optB88-vdW gives CO2 (P42/mnm) a calculated min. direct gap of 6.938 eV.
r2SCAN+D3(BJ) predicts that HfPtO4 (I41md) has an average volume per atom of 12 A^3/atom.
PET-OMat-S (machine-learned potential) predicts that Ti3Pt2NiSi3 (P3m1) has a single-crystal elastic constant C44 of 70.43 GPa, a Hill-averaged Poisson ratio of 0.296, an aggregate compressional wave velocity VP of 5.806 km/s, a transverse acoustic velocity vT in polycrystalline form of 3.127 km/s and a Debye temperature derived from elastic moduli of 410.5 K.
r²SCAN predicts that Pd5Au (Cmmm) has an average volume per atom of 15 A^3/atom.
MACE-MPA-0 (machine-learned potential) predicts that BaAl2HfO6 (P4/mmm) has a ΔEf of -3.0 eV atom⁻¹.
PET-OMat-S+D3(BJ) (machine-learned potential) gives ordered BaZnSe1.5S0.5 (P1) a transverse acoustic velocity vT in polycrystalline form of 1.768 km/s and a Debye temperature derived from elastic moduli of 181.1 K.
MACE-MPA-0 (machine-learned potential) gives Rh5Cu3 (Cmmm) (remark: without LO-TO splitting) a highest-frequency Γ mode without LO–TO splitting of 219 cm-1.
rMGGAC gives C44H34N2S6 (P-1) a calculated min. direct gap of 0.246 eV.